Calculated properties

Q: What does HSE06 give for the CoHf2Sn (1 0 0) surface (space group P21/m) (10.9 Å film)?
A: The electronic DOS in a window of about ±0.2 eV centered on the Fermi energy is 0.507 states/eV per atom.

Task: estimate the r2SCAN+rVV10 result for the Al2SiZr (1 0 0) surface (space group I4/mmm) (9.6 Å film).
Answer: electronic DOS in a window of about ±0.2 eV centered on the Fermi energy 0.354 states/eV per atom

Q: What does HSE06 give for a (10-10) film of RuCoCu (about 9 Å thick, with Pt for the outermost Cu)?
A: The electronic DOS in a window of about ±0.2 eV centered on the Fermi energy is 0.383 states/eV per atom, the spin polarisation near the Fermi level is -12.24 % and the largest local spin magnetic moment μ_spin is 2.288 μ_B.

Task: estimate the HSE06 result for the Au3Cu (10-10) surface (space group R-3m) (8.2 Å film).
Answer: electronic DOS in a window of about ±0.2 eV centered on the Fermi energy 0.256 states/eV per atom

Q: What does PBEsol give for the (001) surface of Pt4Cu5 (space group I4/mmm) (3.8 Å film)?
A: The electronic DOS in a window of about ±0.2 eV centered on the Fermi energy is 1.018 states/eV per atom.

Q: What does r2SCAN+SOC give for the (110) surface of Mg3AgCu2 (space group P4/mmm) (8.8 Å film) (remark: doubtful)?
A: The electronic DOS in a window of about ±0.2 eV centered on the Fermi energy is 0.377 states/eV per atom.

Task: estimate the MS-B86bl result for the AsFe3 (1 1 1) surface (space group Pm-3m) (8.3 Å film).
Answer: electronic DOS in a window of about ±0.2 eV centered on the Fermi energy 0.762 states/eV per atom, spin polarisation near the Fermi level -5.05 % and largest local spin magnetic moment μ_spin 2.588 μ_B

Q: What does HISS+SOC give for BPt (space group I4/mmm)?
A: The electronic DOS in a window of about ±0.2 eV centered on the Fermi energy is 0.071 states/eV per atom.